compound	symmetry	functional	result
scandium oxysulphide	P6_3/mmc	DFT (r2SCAN)	mean Bader charge on scandium atoms 2.03 e; mean Bader charge on oxygen atoms -1.36 e; mean Bader charge on sulfur atoms -1.33 e
BaSrAuGeSi2	Fmmm	DFT (r2SCAN)	mean Bader charge on barium atoms 1.28 e; mean Bader charge on strontium atoms 1.40 e; mean Bader charge on gold atoms -1.15 e; mean Bader charge on germanium atoms -0.81 e; mean Bader charge on silicon atoms -0.36 e